Computed values

amorphous Al2O3 with 7.2 F/nm², ligand transfer F* + SiHCl(CH3)2 → H* + SiFCl(CH3)2, which hands H to a top Al atom (originally bonded to 2 O and 2 F), 1.11 nm² cell by transition-state theory on ωB97M-V//r2SCAN+rVV10 (remark: r2SCAN+rVV10 missed its lab check on barriers; one patch of a glass that a learned potential made; the barrier may be largely the molecule's release from another site; the surface is metastable, as it has a lower form) -> log10 r (r in s⁻¹ per free site) from the gas phase at 1 Torr, 150 °C -5.3, log10 r (r in s⁻¹ per free site) from the gas phase at 1 Torr, 250 °C -4.3, log10 r (r in s⁻¹ per free site) from the gas phase at 1 Torr, 350 °C -3.6, common logarithm of the elementary-step rate constant in s⁻¹ at 150 °C, referenced to the adsorbed state -2.9, common logarithm of the elementary-step rate constant in s⁻¹ at 250 °C, referenced to the adsorbed state 0.0, common logarithm of the elementary-step rate constant in s⁻¹ at 350 °C, referenced to the adsorbed state 2.0
MeCHO adsorbed on β-Si3N4(0001) with 6.0 NH2 and 6.0 NH per nm², coverage 0.67 per nm², intact by RPBE-D3//r2SCAN+rVV10 (remark: not checked against measurements; at best metastable, as a reacted form is lower in r2SCAN+rVV10) -> adsorbate binding energy Eb (more negative = stronger binding) -0.41 eV
intermediate 2 of the aqueous Si(OH)3-NH2 + NH2O⁻ reaction (silicon nitride cluster model, Si–N cleavage), 3 further explicit waters, etchant at 1 mol/L, associative path; at this point: adduct by ωB97M-V/SMD//B3LYP-D4 -> Wiberg bond order (WBO) of the silicon–nitrogen bond to the leaving group 0.40, IAO atomic charge at the Si centre 1.85 e, IAO partial charge of the leaving nitrogen atom -0.77 e
Mo(110) with one threefold-site O atom per two top-layer Mo atoms (2×1 periodicity), surface O atom (bonded to 3 Mo, and to Hf of the adsorbate; 0.1 Å above the adsorbate-free surface's top heavy atom; one of 2 alike) beside intact adsorbed Hf(NMe2)4, coverage 0.89 per nm² by PBEsol ΔSCF on r2SCAN+rVV10 geometries (remark: its lab check passed, but had no case like this; partly dissociated, with a bond stretched by over 18%; at best metastable, as a reacted form is lower) -> BE(O 1s) relative to the Fermi edge with single-line experimental calibration 530.97 eV
amorphous In-Ga-Sn oxide (In:Ga:Sn = 1:1:1) by r²SCAN (remark: a learned potential made the glass; not checked against measurements) -> average bonded In-O interatomic distance 2.193 Å, average bonded Ga-O interatomic distance 1.903 Å, average bonded Sn-O interatomic distance 2.075 Å, mean number of nearest neighbours around In 5.67, mean number of nearest neighbours around Ga 4.45, mean number of nearest neighbours around Sn 5.73
gas-phase dissociative ionization e⁻ + NbMe → Nb + CH3⁺ + 2 e⁻ by PBE0-D3(BJ)//ωB97X-D3(BJ) (remark: not checked against measurements) -> minimum energy thermochemically required for the reaction at 0 K 12.47 eV
gas-phase EI fragmentation ZnH(SH) + e⁻ → [Zn(SH)]⁺ + H + 2e⁻ by ωB97M-V//ωB97X-D3(BJ) (remark: not checked against measurements) -> minimum energy thermochemically required for the reaction at 0 K 11.48 eV
4H-silicon carbide, Cr-on-Si substitution (Cr_Si), 4H polytype, charge -1, spin 3/2, on the quasi-cubic site of Si, about Cs symmetry, nucleus: Si with 4 C at 1.86 to 1.91 Å, 3.13 Å from the atom with the most spin by HSE06 (remark: the isotropic part lacks core polarization) -> ²⁹Si isotropic hyperfine coupling constant -13.6 MHz, silicon-29 dipolar hyperfine coupling constant (A∥ − A_iso)/2 -0.81 MHz
a-InGaZnO (In:Ga:Zn = 1:1:4), O atom (neighbours Zn at 2.01 Å (which has 4 O), Zn at 2.03 Å (4 O), In at 2.14 Å (5 O), In at 2.22 Å (5 O)), defect-free, quenched sample 1 by HSE06 ΔSCF on r2SCAN geometries (remark: not checked against measurements; a learned potential made the glass) -> O 1s BE shift vs. mean O BE of the defect-free film 0.31 eV
single gas-phase pair of neutral O and Zr atoms, lowest electronic state found, head-on collision, by centre-of-mass energy by scalar-relativistic PBE0 (remark: not checked against measurements) -> r_min at 1000 eV 0.4325 Å, r_min at 3000 eV 0.2816 Å
methylated a-SiO2 representing SiOCH, with surface densities of 2.8 nm⁻² for Si-CH3 and 1.4 nm⁻² for OH, reaction O-H* + Ge2H6 → O-GeH3* + GeH4, 1.45 nm² cell by r2SCAN+rVV10 (remark: not checked against measurements; one patch of a glass that a learned potential made; the slab may have a lower form) -> reaction energy to the adsorbed products, relative to the separated reactants -0.39 eV, reaction energy including product desorption, relative to the separated reactants -0.07 eV, energy required to desorb the gaseous product 0.32 eV
gas-phase ion-pair formation e⁻ + TiCpF2 → TiCpF⁺ + F⁻ + e⁻ by B2GP-PLYP-D3(BJ)//ωB97X-D3(BJ) (remark: not checked against measurements) -> minimum energy thermochemically required for the reaction at 0 K 9.20 eV